Calculated properties

r2SCAN run on pyrite-type zinc dioxide, (210) surface plane, terminated by half a layer of O, with half a layer of Zn, half a layer of O and O beneath, from the bulk band edges finished: E_vac − E_VBM = 5.78 eV
HSE06 run on orthorhombic Gd3NbO7 (space group C2221, orthorhombic), (110) surface plane, O-terminated, with O, O and O beneath, from the bulk band edges finished: E_vac − E_VBM = 7.50 eV
HSE06 run on Ca2AlTaO6 (space group P21/c), (10-1) surface, ending in half a plane of O over half a plane of O, O, Ca2AlTa, O and 2 O, from the bulk band edges finished: E_vac − E_VBM = 7.90 eV
r2SCAN+rVV10 run on tetragonal selenious anhydride (space group P42/mbc, tetragonal), (110) surface plane, terminated by half a layer of O, with Se beneath, from the bulk band edges finished: E_vac − E_VBM = 7.74 eV